DFT results

When a (100)-oriented surface of Hg2Cd3Te5 (I-4m2, No. 119) (6.9 Å film) is calculated with DFT (PBEsol), the calculated bandgap is 1.03 eV.
We ran PET-OMat-S (machine-learned potential) on a (001)-oriented surface of pseudobrookite-type trititanium pentoxide (5.0 Å film) and found that its specific surface energy is 0.95 J/m².
When a (001)-oriented surface of α-lead fluoride (Pnma, No. 62) (7.8 Å film) is calculated with RPBE, the conduction band minimum below the vacuum level is 2.02 eV.
We ran DFT-LDA on the (110) surface of LiIn (Pm-3m) (9.4 Å film) (remark: doubtful: it includes the strain energy of another functional's geometry) and found that its specific surface energy is 0.60 J/m².
We ran r2SCAN meta-GGA on zinc-blende SiGe (F-43m, No. 216) and found that its V/N is 21.3 A^3/atom.
When SnCs2Br3I3 (Fmm2, No. 42) is calculated with PBE0, the calculated largest Eg near the Fermi energy is 2.373 eV and the calculated energy of the lowest unoccupied state relative to the highest occupied state is 2.167 eV. Experimentally, SnCs2Br3I3 (cubic, Fm-3m) has a band gap of 1.43 eV.
We ran DFT (PBE) on a (110)-oriented surface of rock-salt lanthanum arsenide (15.3 Å film) and found that its average nearest-neighbor distance is 3.028 angstrom, its film thickness (nucleus to nucleus) is 13.03 angstrom and its shortest nearest-neighbor distance is 2.950 angstrom.
When a neutral vacant magnesium site in periclase (magnesium oxide) (54-atom cell, Mg-rich) is calculated with DFT (PBE), the E_f is 8.14 eV.
When a (11-20)-oriented surface of AgCo (P-6m2, No. 187) (8.0 Å film) is calculated with DFT (PBEsol), the vacuum work function is 4.29 eV.
When a (010)-oriented surface of WTa2CN2 (Amm2, No. 38) (4.4 Å film) is calculated with DFT (PBEsol), the vacuum work function is 4.10 eV.
We ran DFT (PBE) on VZrSi2 (Pmn2_1, No. 31) and found that its D(E) averaged from about 0.2 eV below to about 0.2 eV above EF is 0.654 states/eV per atom.
We ran DFT (PBEsol) on Ga2InScO6 (R3, No. 146) and found that its a-axis length is 5.212 angstrom and its lattice constant c is 13.77 angstrom.
When a vanadium dopant on a silicon site (site 3 of 3) in Sn2Si3CGe4 (Imm2, No. 44) (1 in 9) is calculated with DFT-LDA, the D(E) averaged from about 0.4 eV below to about 0.4 eV above EF is 0.246 states/eV per atom, the spin polarization P close to the Fermi level is 24.98 %, the net spin magnetisation per cell is 1.837 μ_B and the maximum site-projected spin moment is 1.774 μ_B.
We ran DFT-LDA on an atomically thin sheet of In6Te3Se2S (Cm, No. 8) (1 layer) (remark: doubtful) and found that its conduction band minimum below the vacuum level is 4.50 eV.
We ran DFT (PBEsol) on neutral carbon on the nitrogen site in Al2Zr4CN (P-3m1, No. 164) (32-atom cell, from the pure elements) and found that its E_f is 1.82 eV.
When In2AlSc3N6 (Cm, No. 8) is calculated with PET-MAD-S 1.6+D3(BJ) (machine-learned potential), the VRH shear modulus G is 136.5 GPa, the E_Hill is 336.1 GPa, the maximum phonon frequency at Γ (simulation cell) is 708.2 cm-1, the alloy formation enthalpy from the Cm parent compounds ScInN2 and ScAlN2 is 36.47 meV per atom, the VRH Poisson's ratio is 0.231 and the longitudinal wave velocity of the polycrystalline aggregate is 8.110 km/s.